Calculated properties

When a nitrogen–indium defect pair (N_O–In_Zn) in zinc oxide (charge +1, spin 1/2, about C1 symmetry, nucleus: Zn with 3 O at 1.95 to 1.99 Å and 1 N at 1.99 Å, 1.99 Å from the atom with the most spin) is calculated with r2SCAN on HSE06 geometries (remark: the isotropic part lacks core polarization), the isotropic ⁶⁷Zn hyperfine coupling a is -17.4 MHz and the axial ⁶⁷Zn hyperfine coupling b (A∥ = a + 2b) is 4.18 MHz.